RPBE//rev-vdW-DF2 run on CH3CH2OH* → CH3CH2O* + H* on Mo(110) already carrying 10.7 × 10¹⁴ F adatoms/cm², 1.12 nm² of surface per periodic cell (remark: the layer has a lower arrangement that the search missed; the barrier may be too high, as the path starts above the reactants' lowest state; any barrier to entering the layer is left out) finished: energy of the transition state relative to the gas-phase reactant = 0.50 eV
RPBE//rev-vdW-DF2 run on the reaction Al(CH2CHCH2)(N(CH3)2)2* → Al(N(CH3)2)2* + CH2CHCH2* on Al/Co-terminated CoAl(110) finished: energy of the transition state relative to the gas-phase reactant = -0.69 eV